First-principles data

BaInTe$_2$ in P2$_1$/c, No. 14 was studied in r²SCAN+rVV10, where its volume equals 40.3 Å³/atom.
CaCuO$_2$ in Cmmm, No. 65 was studied in r²SCAN+U, where its volume equals 11.9 Å³/atom.
Within DFT (r2SCAN), NdMnSi$_2$ in Cmcm, No. 63 is found to have a volume of 18.5 Å³/atom.
Within r²SCAN+rVV10, Rb$_2$GeCl$_6$ in Fm$\bar{3}$m, No. 225 is found to have a volume of 26.3 Å³/atom.
YTaPd2Sn2 in Pmn21 was studied in DFT (r2SCAN), where its volume equals 21.7 Å³/atom.
MgNiAgIn in F$\bar{4}$3m, No. 216 was studied in DFT (r2SCAN), where its volume equals 16.5 Å³/atom.
Sr$_2$RhPt$_3$Sn$_4$ in P$\bar{4}$m2, No. 115 was studied in DFT (r2SCAN), where its volume equals 22.8 Å³/atom.
Within DFT (r2SCAN), Co$_2$PtTe$_4$ in Fd$\bar{3}$m, No. 227 is found to have a volume of 22.2 Å³/atom.